Simulation summary

r2SCAN+rVV10 predicts that SF6 adsorbed at the hydroxylated (111) facet of bixbyite-structured Y2O3 bearing 3.1 bridging OH groups per nm² (molecular adsorption, coverage 0.52 nm⁻²) (remark: at best metastable, as a reacted form is lower in r2SCAN+rVV10) has a shortest bond from adsorbate F to surface Y of 2.85 Å and a largest adsorption-induced change in S-F bond length of 0.011 Å.